Computed values

Task: estimate the r2SCAN, harmonic result for BaIn₂Al₂ (I4/mmm).
Answer: lowest optical phonon at Γ (negative if imaginary) by r2SCAN 64 cm⁻¹, highest phonon at Γ without the LO shift by r2SCAN 346 cm⁻¹, lowest phonon among the waves that double the cell (negative if imaginary) by r2SCAN 58 cm⁻¹, most imaginary phonon (negative, or 0 if there is none) by r2SCAN 0 cm⁻¹, top of the phonon spectrum by r2SCAN 346 cm⁻¹ and mean phonon frequency by r2SCAN 143 cm⁻¹